We ran DFT-PBEsol on Ti substituting for Ba in BaSi2 [P4332] (1 in 8) and found that its energy of substitution is 2.5 eV. We ran r²SCAN+D4 on the (10-10) surface of Na6OTe2 [P-3m1] (11.8 Å film) and found that its specific surface energy is 0.4 J/m². We ran DFT (LDA) on In2HfSiO7 [Cm] and found that its electron effective mass m* is 0.41 m0. We ran DFT-PBEsol on TiRhPtAu(1 0 0) surface [I-4m2] (9.9 Å thick film) and found that its average DOS within approximately ±0.2 eV of the Fermi level is 0.740 states/eV per atom. We ran DFT-r2SCAN on Pd3Ge4(11-20) surface [R-3m] (3.9 Å thick film) and found that its work function is 4.9 eV. We ran DFT-HSE06 on PdNiF6(11-20) surface [R-3] (7.4 Å thick film) and found that its calculated band-gap energy is 3.0 eV. When N replacing C (N_C) (site 1 of 4) in Ta5Nb3C8 [R-3m] (4.17% N-doped) is calculated with DFT-PBEsol, the average DOS within approximately ±0.4 eV of the Fermi level is 0.331 states/eV per atom. When In replacing Si (In_Si) in D88 Zr5Si3 (sublattice concentration 1/12) is calculated with DFT (LDA), the average DOS within approximately ±0.4 eV of the Fermi level is 0.552 states/eV per atom. When L12 MnNi3 [Pm-3m] is calculated with DFT-HSE06, the net spin moment is 1.4 μB/atom. In the lab, MnNi3 (Pm-3m) shows a saturation moment per atom of 1.1 μB (Cu3Au type, 0 K, ordered state). We ran DFT-HSE06 on Al2BP2As [P3m1] and found that its calculated largest eigenvalue gap in the neighborhood of the Fermi level is 1.976 eV and its calculated energy gap between occupied and unoccupied states is 1.976 eV. When NaNpCO5(1 0 0) surface [Pmn21] (4.9 Å thick film) is calculated with DFT-HSE06, the calculated band-gap energy is 3.6 eV. When a sheet of LiScI4 [C2/m] (2 layers) is calculated with HSE06+D3, the calculated band-gap energy is 2.6 eV. We ran DFT-r2SCAN on C replacing N (C_N) (site 4 of 5) in Ga5AlN5P [Cm] (20% C-doped) and found that its a is 12.43 Å, its unit-cell edge length b is 3.157 Å, its c-axis length is 7.975 Å, its mean dopant–neighbour distance over the 4 closest atoms is 2.011 Å and its lattice volume change on a per-atom basis is 1.024 %. We ran DFT-r2SCAN on Ba2Ir2BGe2 [C2/m] and found that its average DOS within approximately ±0.4 eV of the Fermi level is 0.345 states/eV per atom. When ScZrInGa [P4mm] is calculated with DFT-PBEsol, the average DOS within approximately ±0.2 eV of the Fermi level is 0.938 states/eV per atom, the Hill-averaged shear modulus GH is 48.61 GPa, the Young's modulus E in the Hill approximation is 124.2 GPa, the C11 is 144.6 GPa, the C12 is 56.63 GPa and the C13 is 73.41 GPa. When Pd6InBi2 [P-62m] is calculated with DFT-r2SCAN, the a is 7.547 Å, the c-axis length is 3.299 Å, the density is 11.95 g/cm^3, the mean nearest-neighbor separation is 2.734 Å and the smallest interatomic separation is 2.712 Å. When a neutral Mg monovacancy (V_Mg) (next to 12 Mg) in Mg7Al [I4/mmm] (Al-rich limit, 40-atom supercell) is calculated with TPSS (remark: doubtful: it includes the strain energy of another functional's geometry), the defect formation enthalpy ΔHf is 0.9 eV. When a neutral Sn monovacancy (V_Sn) (next to 3 S and 3 Se) in TiSn3S6Se2 [P-3m1] (pure-element reservoirs, 36-atom supercell) is calculated with r²SCAN+D3(BJ), the defect formation enthalpy ΔHf is 2.2 eV. We ran DFT-HSE06 on B2PAs(1 1 0) surface [I-42d] (9.8 Å thick film) and found that its E_vac − E_CBM is 4.7 eV. We ran DFT-PBEsol on Cs2RbCrF6 [Fm-3m] and found that its ΔHf is -2.8 eV/atom. We ran DFT-r2SCAN on the (101) surface of Nb5WMo4 [P4/mmm] (12.5 Å film) and found that its specific surface energy is 3.2 J/m². We ran WC on BaInSnH [P3m1] and found that its calculated largest eigenvalue gap in the neighborhood of the Fermi level is 0.242 eV and its calculated energy gap between occupied and unoccupied states is 0.242 eV. We ran GAM on Mg2Zn3SSe4(1 0 0) surface [Imm2] (8.0 Å thick film) (remark: doubtful: it includes the strain energy of another functional's geometry) and found that its specific surface energy is 0.3 J/m². When AuAgCu2 [Pmmm] is calculated with DFT-PBEsol, the transverse sound velocity vt of the polycrystalline aggregate is 1.862 km s⁻¹ and the ΘD (elastic) is 258.4 K. We ran DFT-PBEsol on Sc6PAs5 [C2/m] and found that its volume per atom is 19 A^3/atom. We ran DFT-PBEsol on the (010) surface of Ba3Pd2Cu2 [C2/m] (6.6 Å film) and found that its average DOS within approximately ±0.2 eV of the Fermi level is 0.641 states/eV per atom. When the (100) surface of ScRuPtSn [I-4m2] (6.4 Å film) is calculated with vdW-DF3-opt1, the average DOS within approximately ±0.2 eV of the Fermi level is 0.726 states/eV per atom. We ran AM05 on Hg replacing Al (Hg_Al) (next to 5 Al and 6 Cu) in eta2-AlCu (sublattice concentration 1/15) and found that its average DOS within approximately ±0.4 eV of the Fermi level is 0.201 states/eV per atom. When SnCd2HgS4 [I-4] is calculated with DFT (LDA), the volume per atom is 26 A^3/atom. When NbV2Mo [P4/mmm] is calculated with DFT-PBEsol, the average DOS within approximately ±0.4 eV of the Fermi level is 1.244 states/eV per atom. When LiPoO2Br(0 0 1) surface [P21/m] (14.4 Å thick film) is calculated with DFT-r2SCAN, the specific surface energy is 0.8 J/m². When C replacing N (C_N) (7-fold site) in Li4Sr3Si2N6 [C2/m] (sublattice concentration 1/18) is calculated with DD-r²SCANH (remark: doubtful), the calculated largest eigenvalue gap in the neighborhood of the Fermi level is 2.373 eV.